First-principles data

antipolar orthorhombic (Pbca) HfO2 with La on 12.5% of the cation sites and compensating vacancies on 3.12% of the O sites, with the dopants clustered on neighbouring sites (relaxed lattice, Hf28La4O62 simulation cell) was studied in DFT-LDA (remark: not checked against measurements), where its short lattice constant of the pseudocubic cell equals 5.021 angstrom, its second-longest pseudocubic lattice parameter equals 5.104 angstrom and its maximum pseudocubic lattice parameter equals 5.213 angstrom.

Within GGA-PBEsol, O-deficient, Mg-doped monoclinic Hf0.25Zr0.75O2 (P21/c), 6.25% of cation sites holding Mg and 3.12% of O sites empty for charge neutrality (σ = 0, single SQS configuration, Zr23Hf7Mg2O62) (remark: not checked against measurements) is found to have a short lattice constant of the pseudocubic cell of 5.128 angstrom, a second-longest pseudocubic lattice parameter of 5.170 angstrom and a maximum pseudocubic lattice parameter of 5.291 angstrom.

the monoclinic P21/c polymorph of HfO2 doped with yttrium (12.5% of metal sites, each cation plane normal to the polar phase's b axis filled before the adjacent one is started) and compensated by oxygen vacancies (3.12% of oxygen sites) (relaxed lattice, Hf28Y4O62 simulation cell) was studied in DFT-LDA, where its short lattice constant of the pseudocubic cell equals 5.103 angstrom, its second-longest pseudocubic lattice parameter equals 5.160 angstrom and its maximum pseudocubic lattice parameter equals 5.231 angstrom.

aluminum- and molybdenum-codoped Hf0.5Zr0.5O2, space group Pbcn (No. 60), cation-site fractions 12.5% Al and 6.25% Mo (σ = 0, single SQS configuration, Hf13Zr13Al4Mo2O64) was studied in GGA-PBEsol (remark: not checked against measurements), where its short lattice constant of the pseudocubic cell equals 4.880 angstrom, its second-longest pseudocubic lattice parameter equals 5.120 angstrom and its maximum pseudocubic lattice parameter equals 5.621 angstrom.

polar orthorhombic (Pca21) HfO2 with Be on 3.12% of the cation sites and compensating vacancies on 1.56% of the O sites (ε_xx = ε_yy = -2% referred to the polar phase's (001) plane, this phase's own lowest-energy orientation, one SQS realization, Hf31BeO63) was studied in r2SCAN meta-GGA (remark: not checked against measurements), where its short lattice constant of the pseudocubic cell equals 4.944 angstrom, its second-longest pseudocubic lattice parameter equals 5.143 angstrom and its maximum pseudocubic lattice parameter equals 5.263 angstrom.

Within r2SCAN meta-GGA, P21/c ZrO2 with 3.12% of the cations replaced by Si and 3.12% by Ti (σ = 0, single SQS configuration, Zr30SiTiO64) (remark: not checked against measurements) is found to have a short lattice constant of the pseudocubic cell of 5.164 angstrom, a second-longest pseudocubic lattice parameter of 5.176 angstrom and a maximum pseudocubic lattice parameter of 5.356 angstrom.

Within r2SCAN meta-GGA, germanium and cerium co-doped Hf0.5Zr0.5O2, antipolar orthorhombic phase (Pbca), at 3.12% and 3.12% of cation sites, respectively (σ = 0, single SQS configuration, Hf15Zr15GeCeO64) (remark: not checked against measurements) is found to have a short lattice constant of the pseudocubic cell of 5.035 angstrom, a second-longest pseudocubic lattice parameter of 5.085 angstrom and a maximum pseudocubic lattice parameter of 5.246 angstrom.

Within r2SCAN+rVV10, polar orthorhombic (Pca21) ZrO2 with Sc on 12.5% of the cation sites and compensating vacancies on 3.12% of the O sites (clamped to the polar phase's (111) plane at 0% biaxial strain, in its own lowest orientation, one quasi-random Zr28Sc4O62 cell) (remark: not checked against measurements; the best-oriented polar phase is strongly distorted) is found to have a short lattice constant of the pseudocubic cell of 5.065 angstrom, a second-longest pseudocubic lattice parameter of 5.107 angstrom and a maximum pseudocubic lattice parameter of 5.233 angstrom.

Within DFT-LDA, antipolar orthorhombic (Pbca) Hf0.25Zr0.75O2 doped with 3.12 cat.% Ge (σ = 0, single SQS configuration, Zr24Hf7GeO64) (remark: not checked against measurements) is found to have a short lattice constant of the pseudocubic cell of 4.973 angstrom, a second-longest pseudocubic lattice parameter of 5.017 angstrom and a maximum pseudocubic lattice parameter of 5.190 angstrom.

Y/Ta co-substituted Pca2₁ Hf0.5Zr0.5O2 (Y on 6.25% of cation sites, Ta on 6.25% of cation sites) (ε_xx = ε_yy = +2% referred to the polar phase's (001) plane, this phase's own lowest-energy orientation, one SQS realization, Hf14Zr14Y2Ta2O64) was studied in DFT-LDA (remark: not checked against measurements), where its short lattice constant of the pseudocubic cell equals 4.939 angstrom, its second-longest pseudocubic lattice parameter equals 5.107 angstrom and its maximum pseudocubic lattice parameter equals 5.306 angstrom.

Within GGA-PBEsol, monoclinic (P21/c) ZrO2 with Al on 6.25% of the cation sites and compensating vacancies on 1.56% of the O sites, with the dopants filling adjacent cation planes in turn, normal to the polar phase's c axis (stress-free, Zr30Al2O63 cell) (remark: not checked against measurements) is found to have a short lattice constant of the pseudocubic cell of 5.117 angstrom, a second-longest pseudocubic lattice parameter of 5.180 angstrom and a maximum pseudocubic lattice parameter of 5.296 angstrom.

Within DFT-LDA, P21/c Hf0.5Zr0.5O2 with 9.38% of the cations replaced by La and 9.38% by V (σ = 0, single SQS configuration, Hf13Zr13La3V3O64) (remark: not checked against measurements) is found to have a short lattice constant of the pseudocubic cell of 5.088 angstrom, a second-longest pseudocubic lattice parameter of 5.161 angstrom and a maximum pseudocubic lattice parameter of 5.296 angstrom.

P21/c Hf0.5Zr0.5O2 with 6.25% of the cations replaced by Ba and 6.25% by W (σ = 0, single SQS configuration, Hf14Zr14Ba2W2O64) was studied in GGA-PBEsol (remark: not checked against measurements), where its short lattice constant of the pseudocubic cell equals 5.182 angstrom, its second-longest pseudocubic lattice parameter equals 5.190 angstrom and its maximum pseudocubic lattice parameter equals 5.395 angstrom.

m-phase Hf0.5Zr0.5O2 (P21/c), Sr dopant at 3.12% of cation sites, O vacancies at 1.56% (charge-compensating) and 1.56% (uncompensated) of O sites (σ = 0, single SQS configuration, Zr16Hf15SrO62) was studied in HSE06 hybrid DFT (remark: not checked against measurements), where its short lattice constant of the pseudocubic cell equals 5.144 angstrom, its second-longest pseudocubic lattice parameter equals 5.199 angstrom and its maximum pseudocubic lattice parameter equals 5.313 angstrom.

polar orthorhombic (Pca21) HfO2 with Sc on 6.25% of the cation sites and compensating vacancies on 1.56% of the O sites (ε_xx = ε_yy = 0% referred to the polar phase's (001) plane, this phase's own lowest-energy orientation, one SQS realization, Hf30Sc2O63) was studied in GGA-PBEsol (remark: not checked against measurements), where its short lattice constant of the pseudocubic cell equals 5.017 angstrom, its second-longest pseudocubic lattice parameter equals 5.053 angstrom and its maximum pseudocubic lattice parameter equals 5.221 angstrom.

antipolar o-HfO2 (Pbca) with 6.25% La cation substitution compensated by 1.56% vacancies on the O sublattice (ε_xx = ε_yy = -3% referred to the polar phase's (111) plane, this phase's own lowest-energy orientation, one SQS realization, Hf30La2O63) was studied in GGA-PBEsol (remark: not checked against measurements), where its short lattice constant of the pseudocubic cell equals 4.964 angstrom, its second-longest pseudocubic lattice parameter equals 5.031 angstrom and its maximum pseudocubic lattice parameter equals 5.194 angstrom.

Within DFT-LDA, polar orthorhombic (Pca21) ZrO2 with Lu on 6.25% of the cation sites and compensating vacancies on 1.56% of the O sites (ε_xx = ε_yy = +2% referred to the polar phase's (001) plane, this phase's own lowest-energy orientation, one SQS realization, Zr30Lu2O63) (remark: not checked against measurements) is found to have a short lattice constant of the pseudocubic cell of 4.959 angstrom, a second-longest pseudocubic lattice parameter of 5.127 angstrom and a maximum pseudocubic lattice parameter of 5.320 angstrom.

tetragonal (P42/nmc) Hf0.25Zr0.75O2:Sc with Sc at a cation-site fraction of 12.5% and compensating V_O at an O-site fraction of 3.12% (σ = 0, single SQS configuration, Zr21Hf7Sc4O62) was studied in HSE06 hybrid DFT (remark: not checked against measurements), where its short lattice constant of the pseudocubic cell equals 5.067 angstrom, its second-longest pseudocubic lattice parameter equals 5.069 angstrom and its maximum pseudocubic lattice parameter equals 5.137 angstrom.

Within r2SCAN+rVV10, tetragonal (P42/nmc) HfO2 with Sr on 6.25% of the cation sites and W on 6.25% of the cation sites (stress-free, one quasi-random Hf28Sr2W2O64 cell) (remark: not checked against measurements; the tetragonal cell is distorted, and is tetragonal only on average) is found to have a short lattice constant of the pseudocubic cell of 5.113 angstrom, a second-longest pseudocubic lattice parameter of 5.127 angstrom and a maximum pseudocubic lattice parameter of 5.149 angstrom.

polar orthorhombic (Pca21) HfO2 with Gd on 6.25% of the cation sites and compensating vacancies on 1.56% of the O sites (clamped to the polar phase's (111) plane at -3% biaxial strain, in its own lowest orientation, one quasi-random Hf30Gd2O63 cell) was studied in GGA-PBEsol (remark: not checked against measurements), where its short lattice constant of the pseudocubic cell equals 5.010 angstrom, its second-longest pseudocubic lattice parameter equals 5.047 angstrom and its maximum pseudocubic lattice parameter equals 5.179 angstrom.

Within DFT-LDA, P21/c Hf0.5Zr0.5O2 with 6.25% of the cations replaced by Mg and 12.5% by Nb (σ = 0, single SQS configuration, Hf13Zr13Nb4Mg2O64) (remark: not checked against measurements) is found to have a short lattice constant of the pseudocubic cell of 5.037 angstrom, a second-longest pseudocubic lattice parameter of 5.136 angstrom and a maximum pseudocubic lattice parameter of 5.206 angstrom.

antipolar orthorhombic (Pbca) Hf0.5Zr0.5O2 with La on 12.5% of the cation sites and Mo on 6.25% of the cation sites (stress-free, one quasi-random Hf13Zr13La4Mo2O64 cell) was studied in DFT-LDA (remark: not checked against measurements), where its short lattice constant of the pseudocubic cell equals 5.051 angstrom, its second-longest pseudocubic lattice parameter equals 5.088 angstrom and its maximum pseudocubic lattice parameter equals 5.247 angstrom.

gallium and phosphorus co-doped HfO2, antipolar orthorhombic phase (Pbca), at 9.38% and 9.38% of cation sites, respectively (σ = 0, single SQS configuration, Hf26Ga3P3O64) was studied in GGA-PBEsol (remark: not checked against measurements), where its short lattice constant of the pseudocubic cell equals 4.960 angstrom, its second-longest pseudocubic lattice parameter equals 5.091 angstrom and its maximum pseudocubic lattice parameter equals 5.198 angstrom.

O-deficient, La-doped monoclinic Hf0.25Zr0.75O2 (P21/c), 12.5% of cation sites holding La and 3.12% of O sites empty for charge neutrality (σ = 0, single SQS configuration, Zr21Hf7La4O62) was studied in GGA-PBEsol (remark: not checked against measurements), where its short lattice constant of the pseudocubic cell equals 5.201 angstrom, its second-longest pseudocubic lattice parameter equals 5.249 angstrom and its maximum pseudocubic lattice parameter equals 5.342 angstrom.